DFT results

When an ordered monolayer of the sulfonic acid C8H18O3S (R-SO3H → RSO3* + ½ H2, R = octyl) on pristine (111) facet of Al (4.84 molecules per nm², 1 per cell) is calculated with optB88-vdW on rev-vdW-DF2 geometries (remark: not checked against measurements; a thicker slab binds a little more weakly), the monolayer formation energy per molecule from the uncoated substrate and the vapor (negative values favorable) is -3.04 eV.